DFT results

Calculations on rhombohedral UPa3Na3N8 (space group R-3m, rhombohedral) with r²SCAN + spin-orbit coupling yield a valence spin splitting of 0.00 meV, a valence spin splitting coefficient α of 0.00 eV Å, a conduction spin splitting of 0.00 meV and a conduction spin splitting coefficient α of 0.00 eV Å. Calculations on tetragonal GaAu6Mg (space group P4/mmm, tetragonal) with DFT (r2SCAN) yield a reflectance (450 nm) of 53 %, a reflectance (550 nm) of 57 %, a reflectance (633 nm) of 65 % and a reflectance (650 nm) of 68 %. Calculations on monoclinic OsCuNaO5 (space group C2/c, monoclinic) with r²SCAN+U yield a volume of 12.7 Å³/atom. With r²SCAN+U, we obtain for monoclinic CeTlRb2Cl6 (space group P21/c, monoclinic) an energy above hull of 27 meV/atom and a density of 3.45 g/cm³. Calculations on rhombohedral PtIr2CoLa6 (space group R3, rhombohedral) with DFT (r2SCAN) yield a volume of 29.6 Å³/atom. With DFT (r2SCAN), we obtain for NaScS2 (space group R-3m) an electron mass (in the ab plane) of 0.64 m_e and an electron mass (along c) of 1.1 m_e. Calculations on monoclinic Tl3Fr2Br5 (space group C2/m, monoclinic) with hybrid DFT (HSE06) yield a computed band gap of 3.61 eV. With r²SCAN+rVV10, we obtain for rhombohedral TiSc3Tl3Se8 (space group R-3m, rhombohedral) a field gradient Vzz (Tl) of -9.69 ×10²¹ V/m², a field gradient's asymmetry (Tl) of 0.07, a field gradient Vzz (Sc) of -0.58 ×10²¹ V/m², a field gradient's asymmetry (Sc) of 0.08, a quadrupole coupling size (Sc) of 3.09 MHz and a highest NQR line (Sc) of 0.661 MHz.